First-principles data

[r²SCAN+rVV10] rhodium (100) surface, bare before adsorption, with 13.9 × 10¹⁴ H atoms/cm² adsorbed, 1.15 nm² slab cell (remark: its electronic state is in doubt; r2SCAN+rVV10's magnetism here may be an artefact): mean Bader charge (added H bonded to 2 Rh) = -0.14 e, mean H-Rh bond length (added H bonded to 2 Rh) = 1.747 Å
[r²SCAN+rVV10] Cl-exchanged Ge(100)-(2×1):H (one H per dimer atom) with 0.8 H per nm² converted to Cl, 1.28 nm² slab cell: mean Bader charge (added Cl bonded to 1 Ge) = -0.57 e, mean Cl-Ge bond length (added Cl bonded to 1 Ge) = 2.191 Å
[r²SCAN+rVV10] β-Si₃N₄(10-10) slab with 1.5 HBr adsorbed per nm² of its initially bare face, 1.32 nm² slab cell (remark: a rebuilt layer, which a real surface needn't reach): mean Bader charge (added Br bonded to 1 Si) = -0.73 e, mean Br-Si bond length (added Br bonded to 1 Si) = 2.208 Å
[r²SCAN+rVV10] F-bearing a-HfO₂ + 5.0 HF(ads)/nm² in a rearranged geometry, 1.20 nm² slab cell (remark: a rebuilt layer, which a real surface needn't reach; one patch of a glass that a learned potential made): mean Bader charge (added F bonded to 1 Hf) = -0.71 e, mean F-Hf bond length (added F bonded to 1 Hf) = 1.916 Å
[r²SCAN+rVV10] initially bare diamond(100), with symmetric dimers (2×1), after adsorbing 7.9 HCl per nm², 1.01 nm² slab cell (remark: r2SCAN+rVV10's magnetism here may be an artefact): mean Bader charge (added H bonded to 1 C) = 0.08 e, mean H-C bond length (added H bonded to 1 C) = 1.083 Å
[r²SCAN+rVV10] HF-dosed m-WO₃(001), initially clean, at an uptake of 3.7 HF nm⁻², 1.08 nm² slab cell: mean Bader charge (added F bonded to 1 W) = -0.65 e, mean F-W bond length (added F bonded to 1 W) = 1.888 Å